{"compound": "gas-phase ion-pair formation e⁻ + Hf(NMe2)2(OH)2 → Hf(NMe2)(OH)2⁺ + NMe2⁻ + e⁻", "method": "B2GP-PLYP-D3(BJ)//ωB97X-D3(BJ)", "remark": "not checked against measurements", "thermochemical threshold Eth(0 K) [eV]": 9.50}